Calculated properties

compound; symmetry; theory; remark; energy relative to the composition-weighted average of CeIrGa₃ and LaIrGa₃ in their I4mm forms [meV atom⁻¹]
LaCeIr₂Ga₆; Amm2; SCAN; doubtful: it includes the strain energy of another functional's geometry; 6.139